First-principles data

| Formula | Case | Functional | Remark | Result |
|---|---|---|---|---|
| bulk BP (F-43m) in which Ge substitutes for 6.25% of the P (N_Ge = 2.7×10²¹ cm⁻³) | neutral dopants in a periodic supercell, lattice constants fixed at the undoped r2SCAN values, -43m site symmetry | DFT (r2SCAN) | not checked against measurements | mean radius R_1 of the first coordination shell of Ge 2.055 Å; Ge offset from the regular lattice position 0.00 Å; average bond length of the replaced host atom before doping 1.964 Å |
| first intermediate in the cleavage of the Si–Ge bond of the SiGe cluster model SiH2(GeH3)-GeH3 by OH⁻ in water | 6 further explicit waters, etchant at 1 mol/L, associative path; at this point: adduct | ωB97M-V/SMD//B3LYP-D4 | - | Wiberg bond index of the Si–Ge bond to the leaving group 0.96; IAO partial charge of the central Si 0.76 e; net atomic charge of the leaving Ge from IAO population analysis 0.17 e; Si–O Wiberg index for the newly created bond 0.56 |
| gaseous Nb(CH3O)4I | - | ωB97X-D3(BJ) | - | electric dipole moment 2.80 D |
| rock-salt MgO:Al with 2 Al_Mg and 1 Mg vacancy in 16 formula units | zero-stress geometry in I4/mmm, lowest-energy atomic arrangement found, axes chosen so that a_pc ≤ b_pc ≤ c_pc | DFT (PBEsol) | the same calculation in r2SCAN+rVV10 missed its lab check | frequency of the soft mode polarized along a 134 cm⁻¹; frequency of the b-polarised soft phonon 291 cm⁻¹; c-axis soft-mode frequency 291 cm⁻¹; Δε_soft/ε_ion along a 0.77; b-axis soft-mode contribution normalized to the b-axis ionic dielectric constant 0.10; relative weight of the soft mode in the phonon part of the permittivity (E ∥ c) 0.10 |